{"compound": "polar Pca2_1 Hf0.5Zr0.5O2(001) slab between the Ta faces of two TaN(111) electrodes shorted together", "system": "8 cation planes thick, ordered alloy, rock-salt TaN strained to fit the film, abrupt single-domain model, polarization counted from cubic fluorite, at the interface that the polarization points toward", "method": "r²SCAN+rVV10", "remark": "not checked against measurements; an electrode reconstructed", "areal density of O(film)–Ta(electrode) contacts [per nm²]": 10.1, "closest O(film)···Ta(electrode) contact [angstrom]": 2.01, "average O–Ta contact length (O in the film, Ta in the electrode) [angstrom]": 2.14, "areal density of Zr(film)–Ta(electrode) contacts [per nm²]": 15.1, "closest Zr(film)···Ta(electrode) contact [angstrom]": 2.89, "average Zr–Ta contact length (Zr in the film, Ta in the electrode) [angstrom]": 3.31}